* ZnSn3SeTe3 (space group Amm2): PET-MAD-S 1.6 (machine-learned potential) G_Hill 15.16 GPa, Young's modulus (Voigt–Reuss–Hill average) 38.45 GPa, maximum zone-centre vibrational frequency of the computational cell 159.2 cm^-1, ν_H 0.268, longitudinal wave velocity of the polycrystalline aggregate 2.855 km s⁻¹, polycrystalline shear wave velocity 1.607 km s⁻¹
* AlRbSi (space group P6_3/mmc): PET-OMat-S+D3(BJ) (machine-learned potential) G_Hill 18.40 GPa, Young's modulus (Voigt–Reuss–Hill average) 47.23 GPa, elastic modulus C11 105.0 GPa, elastic modulus C12 46.14 GPa, elastic modulus C13 6.02 GPa, elastic modulus C33 45.67 GPa
* Zn5Se2Te3 (space group I-4m2): PET-OMAD-S (machine-learned potential) G_Hill 25.03 GPa, Young's modulus (Voigt–Reuss–Hill average) 65.05 GPa, elastic modulus C11 95.60 GPa, elastic modulus C12 24.86 GPa, elastic modulus C13 42.97 GPa, elastic modulus C33 73.78 GPa
* PdTi2Mg2 (space group I4/mmm): PET-OMAD-S (machine-learned potential) G_Hill 28.22 GPa, Young's modulus (Voigt–Reuss–Hill average) 74.91 GPa, elastic modulus C11 103.7 GPa, elastic modulus C12 44.80 GPa, elastic modulus C13 65.95 GPa, elastic modulus C33 90.76 GPa
* Cs2Sb2SeTe3 (space group P1): MACE-MPA-0 (machine-learned potential) G_Hill 3.22 GPa, Young's modulus (Voigt–Reuss–Hill average) 8.39 GPa, ν_H 0.303, longitudinal wave velocity of the polycrystalline aggregate 1.653 km s⁻¹, polycrystalline shear wave velocity 0.879 km s⁻¹, Debye temperature derived from elastic moduli 80.26 K
* Sr2CsSbO (space group P4/mmm): MACE-MPA-0 (machine-learned potential) G_Hill 19.65 GPa, Young's modulus (Voigt–Reuss–Hill average) 50.01 GPa, elastic modulus C11 62.86 GPa, elastic modulus C12 38.01 GPa, elastic modulus C13 10.90 GPa, elastic modulus C33 84.63 GPa
* Cu2NiLa (space group R-3m): SevenNet-0 (machine-learned potential) G_Hill 26.61 GPa, Young's modulus (Voigt–Reuss–Hill average) 72.44 GPa, elastic modulus C11 154.5 GPa, elastic modulus C12 82.01 GPa, elastic modulus C13 54.92 GPa, elastic modulus C33 111.1 GPa
* Bi2In4SbSe (space group I-42m): SevenNet-0 (machine-learned potential) G_Hill 8.19 GPa, Young's modulus (Voigt–Reuss–Hill average) 22.67 GPa, elastic modulus C11 41.29 GPa, elastic modulus C12 27.10 GPa, elastic modulus C13 28.47 GPa, elastic modulus C33 43.58 GPa
* Au2YBa (space group P4/mmm): PET-OMat-S (machine-learned potential) G_Hill 17.47 GPa, Young's modulus (Voigt–Reuss–Hill average) 46.82 GPa, elastic modulus C11 76.45 GPa, elastic modulus C12 36.32 GPa, elastic modulus C13 32.68 GPa, elastic modulus C33 83.32 GPa
* Al2Pt2LaMg (space group P-3m1): SevenNet-l3i5 (machine-learned potential) G_Hill 19.30 GPa, Young's modulus (Voigt–Reuss–Hill average) 54.00 GPa, elastic modulus C11 149.4 GPa, elastic modulus C12 104.2 GPa, elastic modulus C13 65.00 GPa, elastic modulus C33 90.18 GPa
* Ta4WRe (space group P4/mmm): PET-OMat-S (machine-learned potential) G_Hill 83.85 GPa, Young's modulus (Voigt–Reuss–Hill average) 224.1 GPa, elastic modulus C11 354.7 GPa, elastic modulus C12 170.6 GPa, elastic modulus C13 171.9 GPa, elastic modulus C33 320.5 GPa
* FeMn2CrSc2 (space group C2/m): MACE-MPA-0 (machine-learned potential) G_Hill 46.83 GPa, Young's modulus (Voigt–Reuss–Hill average) 124.0 GPa, ν_H 0.324, longitudinal wave velocity of the polycrystalline aggregate 5.538 km s⁻¹, polycrystalline shear wave velocity 2.824 km s⁻¹, Debye temperature derived from elastic moduli 386.3 K
* Ni5GeAs (space group P4/mmm): SevenNet-l3i5 (machine-learned potential) G_Hill 52.23 GPa, Young's modulus (Voigt–Reuss–Hill average) 141.6 GPa, elastic modulus C11 232.5 GPa, elastic modulus C12 116.2 GPa, elastic modulus C13 147.0 GPa, elastic modulus C33 185.9 GPa
* NbNi2PO7 (space group Cm): MACE-MPA-0 (machine-learned potential) (remark: not the ground state) G_Hill 48.69 GPa, Young's modulus (Voigt–Reuss–Hill average) 128.7 GPa, ν_H 0.321, longitudinal wave velocity of the polycrystalline aggregate 6.535 km s⁻¹, polycrystalline shear wave velocity 3.354 km s⁻¹, Debye temperature derived from elastic moduli 484.2 K
* VMnFeSn (space group F-43m): HSE06 G_Hill 139.5 GPa, Young's modulus (Voigt–Reuss–Hill average) 348.4 GPa, elastic modulus C11 412.2 GPa, elastic modulus C12 140.4 GPa, elastic modulus C44 142.0 GPa, ν_H 0.249
* InAgRbF6 (space group C2): PET-MAD-S 1.6 (machine-learned potential) G_Hill 7.87 GPa, Young's modulus (Voigt–Reuss–Hill average) 21.47 GPa, ν_H 0.363, longitudinal wave velocity of the polycrystalline aggregate 3.024 km s⁻¹, polycrystalline shear wave velocity 1.402 km s⁻¹, Debye temperature derived from elastic moduli 174.8 K
* Au2Rb6IBr3 (space group C2): PET-MAD-S 1.6+D3(BJ) (machine-learned potential) G_Hill 6.74 GPa, Young's modulus (Voigt–Reuss–Hill average) 17.20 GPa, ν_H 0.275, longitudinal wave velocity of the polycrystalline aggregate 2.271 km s⁻¹, polycrystalline shear wave velocity 1.264 km s⁻¹, Debye temperature derived from elastic moduli 120.8 K
* BeMgSe2 (space group P-4m2): r²SCAN G_Hill 28.88 GPa, Young's modulus (Voigt–Reuss–Hill average) 75.19 GPa, maximum zone-centre vibrational frequency of the computational cell 507.6 cm^-1, ν_H 0.302, longitudinal wave velocity of the polycrystalline aggregate 5.243 km s⁻¹, polycrystalline shear wave velocity 2.793 km s⁻¹
* VWTa2C4 (space group Amm2): PET-OMat-S (machine-learned potential) G_Hill 152.4 GPa, Young's modulus (Voigt–Reuss–Hill average) 389.7 GPa, ν_H 0.279, longitudinal wave velocity of the polycrystalline aggregate 6.319 km s⁻¹, polycrystalline shear wave velocity 3.500 km s⁻¹, Debye temperature derived from elastic moduli 525.8 K
* Ni4ZrMg (space group F-43m): PET-OMat-S (machine-learned potential) G_Hill 76.13 GPa, Young's modulus (Voigt–Reuss–Hill average) 195.4 GPa, elastic modulus C11 228.2 GPa, elastic modulus C12 111.6 GPa, elastic modulus C44 91.00 GPa, ν_H 0.283
* InRh2Ti (space group P4/mmm): PET-MAD-S 1.6 (machine-learned potential) (remark: doubtful: it relaxed to a cell whose proportions differ from the given one's by over 8%) G_Hill 47.15 GPa, Young's modulus (Voigt–Reuss–Hill average) 129.2 GPa, elastic modulus C11 211.9 GPa, elastic modulus C12 154.3 GPa, elastic modulus C13 143.1 GPa, elastic modulus C33 189.4 GPa
* Si5Sn (space group I-4m2): vdW-DF3-opt2 G_Hill 50.47 GPa, Young's modulus (Voigt–Reuss–Hill average) 124.5 GPa, elastic modulus C11 153.0 GPa, elastic modulus C12 28.41 GPa, elastic modulus C13 52.08 GPa
* Mo2Ti (space group Cmcm): PET-OMAD-S (machine-learned potential) G_Hill 55.62 GPa, Young's modulus (Voigt–Reuss–Hill average) 152.0 GPa, ν_H 0.367, longitudinal wave velocity of the polycrystalline aggregate 5.523 km s⁻¹, polycrystalline shear wave velocity 2.535 km s⁻¹, Debye temperature derived from elastic moduli 342.3 K
* Zn3BeS3Se (space group R3m): PET-OMat-S+D3(BJ) (machine-learned potential) G_Hill 37.40 GPa, Young's modulus (Voigt–Reuss–Hill average) 96.59 GPa, elastic modulus C11 134.9 GPa, elastic modulus C12 51.48 GPa, elastic modulus C13 44.32 GPa, elastic modulus C33 144.3 GPa